DFT results

Ni9Ga2Ge (space group P4/mmm) by r2SCAN -> permittivity at 633 nm (ε1) -13, permittivity at 633 nm (ε2) 26
BaMgRhIn3 (space group Pmma) by r2SCAN -> permittivity at 633 nm (ε1) -4.0, permittivity at 633 nm (ε2) 19
ordered Ba0.5Ca0.5RhN (space group P-4m2) by r2SCAN -> permittivity at 633 nm (ε1) -1.7, permittivity at 633 nm (ε2) 4.7
ScIrPtZn (space group F-43m) by r2SCAN -> permittivity at 633 nm (ε1) -6.7, permittivity at 633 nm (ε2) 15
Mn2RhZn (space group F-43m) by r2SCAN -> permittivity at 633 nm (ε1) 3.3, permittivity at 633 nm (ε2) 22
InTiS2 (space group C2/m) by r2SCAN -> permittivity at 633 nm (ε1) 2.1, permittivity at 633 nm (ε2) 11
Y3NiRh2 (space group P4/mmm) by r2SCAN -> permittivity at 633 nm (ε1) -4.0, permittivity at 633 nm (ε2) 9.3
MgAu2 (space group C2/m) by r2SCAN -> permittivity at 633 nm (ε1) -16, permittivity at 633 nm (ε2) 13
Sc2ZrSnN (space group P4/mmm) by r2SCAN -> permittivity at 633 nm (ε1) -3.1, permittivity at 633 nm (ε2) 13
TiTa2Ir3 (space group Cmmm) by r2SCAN -> permittivity at 633 nm (ε1) 14, permittivity at 633 nm (ε2) 19
Ca3Ga9Ge2 (space group Immm) by r2SCAN -> permittivity at 633 nm (ε1) -7.8, permittivity at 633 nm (ε2) 25
ZrPd4Pt (space group Cmmm) by r2SCAN -> permittivity at 633 nm (ε1) 7.0, permittivity at 633 nm (ε2) 26
TmNiB4 (space group Pbam) by r2SCAN -> permittivity at 633 nm (ε1) 3.2, permittivity at 633 nm (ε2) 12
Ca2Zn5Al3 (space group P-4m2) by r2SCAN -> permittivity at 633 nm (ε1) -4.9, permittivity at 633 nm (ε2) 20
MgAg2Zn6 (space group Immm) by r2SCAN -> permittivity at 633 nm (ε1) -15, permittivity at 633 nm (ε2) 20
Au5Zn6Ga (space group Cmmm) by r2SCAN -> permittivity at 633 nm (ε1) -20, permittivity at 633 nm (ε2) 20